When Ga2CuAsTe2 (I-4m2) (temperature: 300) is calculated with Boltzmann equation in PET-MAD, on a structure that the potential relaxed and DFT didn't, the mean lattice thermal conductivity at 300 K by the Boltzmann equation in a learned potential is 12.40 W/(m K), the lattice thermal conductivity in its best direction at 300 K by the Boltzmann equation in a learned potential is 14.00 W/(m K), the lattice thermal conductivity in its worst direction at 300 K by the Boltzmann equation in a learned potential is 9.21 W/(m K), the ratio of the best direction's lattice thermal conductivity to the worst's at 300 K by the Boltzmann equation in a learned potential is 1.52, the mean lattice thermal conductivity with one isotope of each element at 300 K by the Boltzmann equation in a learned potential is 12.73 W/(m K) and the mean width of the phonons, as a share of their frequency, at 300 K by the Boltzmann equation in a learned potential is 0.78 %. We ran Boltzmann equation in PET-MAD, on a structure that the potential relaxed and DFT didn't on ZnGa2Te4 (I-4) (temperature: 300, grain: 20) and found that its mean lattice thermal conductivity at 300 K by the Boltzmann equation in a learned potential is 6.10 W/(m K), its lattice thermal conductivity in its best direction at 300 K by the Boltzmann equation in a learned potential is 6.76 W/(m K), its lattice thermal conductivity in its worst direction at 300 K by the Boltzmann equation in a learned potential is 5.77 W/(m K), its ratio of the best direction's lattice thermal conductivity to the worst's at 300 K by the Boltzmann equation in a learned potential is 1.17, its mean lattice thermal conductivity with one isotope of each element at 300 K by the Boltzmann equation in a learned potential is 6.28 W/(m K) and its mean width of the phonons, as a share of their frequency, at 300 K by the Boltzmann equation in a learned potential is 0.80 %.